Simulation summary

NaNd$_3$GeS$_7$ in P6$_3$
functional: r2SCAN meta-GGA
n$_o$: 2.535
refractive index for light polarized along the c axis: 2.566

SrZrO$_3$ in Imma, p-type carriers
functional: HSE06+SOC
Seebeck coefficient at 300 K and a carrier concentration of 1e+18 cm⁻³: 696 μV K⁻¹
Seebeck coefficient at 300 K and a carrier concentration of 1e+19 cm⁻³: 498 μV K⁻¹
Seebeck coefficient at 300 K and a carrier concentration of 1e+20 cm⁻³: 308 μV K⁻¹
Seebeck coefficient at 300 K and a carrier concentration of 1e+21 cm⁻³: 155 μV K⁻¹

ZnP$_2$ in Pna2$_1$
functional: r2SCAN meta-GGA
Kurtz–Perry effective second-harmonic generation coefficient d$_{KP}$: 28.2 pm/V
maximum SHG coefficient d for parallel pump and harmonic polarizations: 47.7 pm/V
Miller's delta: 0.056 pm/V

Ga2Se2S in Cc
functional: r2SCAN meta-GGA
Froehlich coupling parameter of the electron polaron: 0.603
stabilisation energy of the electron polaron: 17 meV
electron polaron mass: 0.23 mₑ
hole Fröhlich coupling constant: 1.33
hole polaron binding energy: 39 meV
polaron-renormalised hole mass: 1.4 mₑ

La$_2$MgPdO$_6$ in P2$_1$/c, T = 300 K
functional: r2SCAN meta-GGA
a-axis lattice thermal conductivity of a single 100 nm grain: 3.0 W/m·K
intragranular κ$_{lat}$ along the b axis (grain size 100 nm): 2.9 W/m·K
c-axis κ$_{ph}$ within one 100 nm crystallite: 3.0 W/m·K

Rb2PoSe4 in C2/m
functional: r2SCAN+rVV10
remark: without LO-TO splitting
top zone-centre optical mode: 254 cm^-1

CuBe$_2$GaTe$_4$ in I$\bar{4}$2m, T = 300 K
functional: r2SCAN+rVV10
a-axis lattice thermal conductivity of a single 100 nm grain: 9.4 W/m·K
intragranular κ$_{lat}$ along the b axis (grain size 100 nm): 9.4 W/m·K
c-axis κ$_{ph}$ within one 100 nm crystallite: 6.5 W/m·K

Nb4AlC3 in P63/mmc
functional: r2SCAN meta-GGA
pressure coefficient of the highest-frequency mode: 3.2 cm-1/GPa
Gruneisen parameter of the highest phonon mode: 1.07
lowest Grüneisen parameter among modes from 50 cm-1 upward: 0.9
elastic bulk modulus: 225 GPa

RbSb$_2$ in C2/m
functional: r2SCAN+rVV10
root-mean-square displacement of Rb along one axis at 0 K: 0.059 angstrom
root-mean-square displacement of Sb along one axis at 0 K: 0.046 angstrom

PtOF$_2$ in Pca2$_1$
functional: r2SCAN meta-GGA
remark: signs depend on the cell's orientation
second-harmonic generation coefficient d31: -26.4 pm/V
second-harmonic generation coefficient d33: -5.78 pm/V
second-harmonic generation coefficient d32: 5.46 pm/V

Sr(OH)2 in Pnma
functional: r2SCAN meta-GGA
total (electronic + ionic) dielectric constant: 9

RuGa2 in Fddd, holes
functional: r2SCAN+SOC
remark: The undoped crystal's own electrons and holes change the coefficient by 10 μV/K or more up to 10¹⁹ per cm³ at 600 K and up to 10¹⁹ at 900 K, and the second set's often at heavier doping and lower temperature too. Those values hang on the gap, and on giving electrons and holes the same relaxation time. HSE06 gives these bands a gap of 0.59 eV
Seebeck coefficient at 300 K and a carrier concentration of 1e+18 cm⁻³: 294 μV K⁻¹
Seebeck coefficient at 300 K and a carrier concentration of 1e+19 cm⁻³: 124 μV K⁻¹
Seebeck coefficient at 300 K and a carrier concentration of 1e+20 cm⁻³: 54 μV K⁻¹